Calculated properties

Within r2SCAN, Ru on Au's site at the top of the slip by 1/6[11-2] on (111) in cubic Au [Fm$\bar{3}$m] (remark: not checked against measurements) is found to have a segregation energy (on the site nearest the fault plane, negative if bound) of 0.107 eV, a segregation energy (on the lowest site near the fault, negative if bound) of 0.010 eV and a change in the fault energy per 1% of sites (estimated for a dilute random solution) of 5.3 mJ/m².
Within r2SCAN, Ag on Ir's site at the coherent twin boundary on (111) in cubic Ir [Fm$\bar{3}$m] (remark: not checked against measurements) is found to have a segregation energy (on the site nearest the fault plane, negative if bound) of -0.170 eV.
Ge on N's site at the I1 stacking fault on (0001) in hexagonal AlN [P6$_{3}$mc] (in the q = -1 charge state) was studied in r2SCAN (remark: not checked against measurements), where its segregation energy (on the site nearest the fault plane, negative if bound, from the side of the polar fault on which the guest's energy is lower) equals -0.216 eV.
Se on Rh's site at the top of the slip by 1/6[11-2] on (111) in cubic Rh [Fm$\bar{3}$m] was studied in PBEsol on r2SCAN geometries (remark: not checked against measurements), where its segregation energy (on the site nearest the fault plane, negative if bound) equals -0.325 eV.